Calculated properties

optB88-vdW gives $\mathrm{Si_{Ge}}^{0}$ (site 3 of 4) in Ge$_4$Si (C2/m) (30 atoms per supercell) a computed occupied-unoccupied gap of 0.143 eV. TM predicts that $\mathrm{Pb_{Bi}}$ in half-Heusler BiNiSc (F-43m) (site fraction 1/8) has a computed occupied-unoccupied gap of 0.000 eV. HISS predicts that huntite-type Al$_3$B$_4$O$_{12}$Tm has a computed occupied-unoccupied gap of 5.729 eV and a maximum site-projected spin moment of 1.984 Bohr magnetons. LDA gives K$_2$Mn$_3$S$_4$ (P2/c) (remark: not the ground state) a computed occupied-unoccupied gap of 0.071 eV. r²SCAN+D3(BJ)-ATM predicts that $\mathrm{v_{Pt}}^{0}$ (site 1 of 2) in Pt$_4$S$_{10}$Ti (P-3m1) (45 atoms per supercell) has a computed occupied-unoccupied gap of 0.000 eV. HSE gives $\mathrm{Te_{Sn}}^{0}$ (next to 5 Se and 1 Te) in Ge$_3$Se$_5$Sn$_3$Te (P1) (36 atoms per supercell) a computed occupied-unoccupied gap of 0.000 eV. LDA gives Zn substituting for Se in beta-InSe (P63/mmc) (1 in 16) a computed occupied-unoccupied gap of 0.000 eV. B1WC gives $\mathrm{P_{S}}$ (next to 2 Hg and 4 Mg) in HgMg$_3$S$_4$ (Cmmm) (site fraction 1/16) a computed occupied-unoccupied gap of 0.000 eV.